Calculated properties

[r2SCAN+U] galaxite (manganese aluminate) (remark: without scattering by spins): lattice thermal conductivity along the a axis at 300 K from the Boltzmann transport equation with r2SCAN+U = 18.74 W m⁻¹ K⁻¹, lattice thermal conductivity along the b axis at 300 K (BTE, r2SCAN+U) = 18.74 W m⁻¹ K⁻¹, phonon thermal conductivity in the c direction at 300 K from the BTE with r2SCAN+U force constants = 18.74 W m⁻¹ K⁻¹, phonon thermal conductivity κph in the direction where it is highest, from the Boltzmann equation with r2SCAN+U at 300 K = 18.74 W m⁻¹ K⁻¹, directionally averaged isotopically pure lattice thermal conductivity κ_lat at 300 K from the Boltzmann transport equation with r²SCAN+U = 18.77 W m⁻¹ K⁻¹
[r2SCAN+U] Ca₂O₈Pd₃ (C2/m, No. 12): lattice thermal conductivity along the a axis at 300 K from the Boltzmann transport equation with r2SCAN+U = 12.08 W m⁻¹ K⁻¹, lattice thermal conductivity along the b axis at 300 K (BTE, r2SCAN+U) = 21.44 W m⁻¹ K⁻¹, phonon thermal conductivity in the c direction at 300 K from the BTE with r2SCAN+U force constants = 21.27 W m⁻¹ K⁻¹, phonon thermal conductivity κph in the direction where it is highest, from the Boltzmann equation with r2SCAN+U at 300 K = 21.44 W m⁻¹ K⁻¹, MFP above which phonons contribute half of κL at 300 K from the Boltzmann transport equation with r²SCAN+U = 73.1 nm, directionally averaged isotopically pure lattice thermal conductivity κ_lat at 300 K from the Boltzmann transport equation with r²SCAN+U = 18.41 W m⁻¹ K⁻¹
[r2SCAN+U] β-ferric oxide (remark: without scattering by spins): lattice thermal conductivity along the a axis at 300 K from the Boltzmann transport equation with r2SCAN+U = 10.28 W m⁻¹ K⁻¹, lattice thermal conductivity along the b axis at 300 K (BTE, r2SCAN+U) = 10.28 W m⁻¹ K⁻¹, phonon thermal conductivity in the c direction at 300 K from the BTE with r2SCAN+U force constants = 10.28 W m⁻¹ K⁻¹, phonon thermal conductivity κph in the direction where it is highest, from the Boltzmann equation with r2SCAN+U at 300 K = 10.28 W m⁻¹ K⁻¹, directionally averaged isotopically pure lattice thermal conductivity κ_lat at 300 K from the Boltzmann transport equation with r²SCAN+U = 10.35 W m⁻¹ K⁻¹; vs measured: Fe2O3 (haematite, R-3c): thermal conductivity 12.1 W/(m K) (single crystal, along c, 298 K); Fe2O3 (hematite, R-3c): thermal conductivity 14.7 W/(m K) (in the basal plane, 298 K)
[r2SCAN+U] manganese tellurite (Pnma, No. 62) (remark: without scattering by spins): lattice thermal conductivity along the a axis at 300 K from the Boltzmann transport equation with r2SCAN+U = 2.27 W m⁻¹ K⁻¹, lattice thermal conductivity along the b axis at 300 K (BTE, r2SCAN+U) = 2.78 W m⁻¹ K⁻¹, phonon thermal conductivity in the c direction at 300 K from the BTE with r2SCAN+U force constants = 2.06 W m⁻¹ K⁻¹, phonon thermal conductivity κph in the direction where it is highest, from the Boltzmann equation with r2SCAN+U at 300 K = 2.78 W m⁻¹ K⁻¹, directionally averaged isotopically pure lattice thermal conductivity κ_lat at 300 K from the Boltzmann transport equation with r²SCAN+U = 2.39 W m⁻¹ K⁻¹
[r2SCAN+U] FeMoO₇V (P1̄, No. 2) (remark: without scattering by spins): lattice thermal conductivity along the a axis at 300 K from the Boltzmann transport equation with r2SCAN+U = 1.81 W m⁻¹ K⁻¹, lattice thermal conductivity along the b axis at 300 K (BTE, r2SCAN+U) = 1.13 W m⁻¹ K⁻¹, phonon thermal conductivity in the c direction at 300 K from the BTE with r2SCAN+U force constants = 1.57 W m⁻¹ K⁻¹, phonon thermal conductivity κph in the direction where it is highest, from the Boltzmann equation with r2SCAN+U at 300 K = 1.94 W m⁻¹ K⁻¹, directionally averaged isotopically pure lattice thermal conductivity κ_lat at 300 K from the Boltzmann transport equation with r²SCAN+U = 1.51 W m⁻¹ K⁻¹
[r2SCAN+U] CrO₃V (R3c, No. 161) (remark: without scattering by spins): lattice thermal conductivity along the a axis at 300 K from the Boltzmann transport equation with r2SCAN+U = 28.04 W m⁻¹ K⁻¹, lattice thermal conductivity along the b axis at 300 K (BTE, r2SCAN+U) = 28.04 W m⁻¹ K⁻¹, phonon thermal conductivity in the c direction at 300 K from the BTE with r2SCAN+U force constants = 30.83 W m⁻¹ K⁻¹, phonon thermal conductivity κph in the direction where it is highest, from the Boltzmann equation with r2SCAN+U at 300 K = 30.83 W m⁻¹ K⁻¹, directionally averaged isotopically pure lattice thermal conductivity κ_lat at 300 K from the Boltzmann transport equation with r²SCAN+U = 29.10 W m⁻¹ K⁻¹
[r2SCAN+U] CdCoMg₃₀O₃₂ (P4/mmm, No. 123) (remark: without scattering by spins): lattice thermal conductivity along the a axis at 300 K from the Boltzmann transport equation with r2SCAN+U = 21.96 W m⁻¹ K⁻¹, lattice thermal conductivity along the b axis at 300 K (BTE, r2SCAN+U) = 21.96 W m⁻¹ K⁻¹, phonon thermal conductivity in the c direction at 300 K from the BTE with r2SCAN+U force constants = 22.41 W m⁻¹ K⁻¹, phonon thermal conductivity κph in the direction where it is highest, from the Boltzmann equation with r2SCAN+U at 300 K = 22.41 W m⁻¹ K⁻¹, directionally averaged isotopically pure lattice thermal conductivity κ_lat at 300 K from the Boltzmann transport equation with r²SCAN+U = 22.94 W m⁻¹ K⁻¹
[r2SCAN+U] NiO₄Te (P2₁/c, No. 14) (remark: without scattering by spins): lattice thermal conductivity along the a axis at 300 K from the Boltzmann transport equation with r2SCAN+U = 15.88 W m⁻¹ K⁻¹, lattice thermal conductivity along the b axis at 300 K (BTE, r2SCAN+U) = 16.92 W m⁻¹ K⁻¹, phonon thermal conductivity in the c direction at 300 K from the BTE with r2SCAN+U force constants = 24.33 W m⁻¹ K⁻¹, phonon thermal conductivity κph in the direction where it is highest, from the Boltzmann equation with r2SCAN+U at 300 K = 25.91 W m⁻¹ K⁻¹, directionally averaged isotopically pure lattice thermal conductivity κ_lat at 300 K from the Boltzmann transport equation with r²SCAN+U = 20.08 W m⁻¹ K⁻¹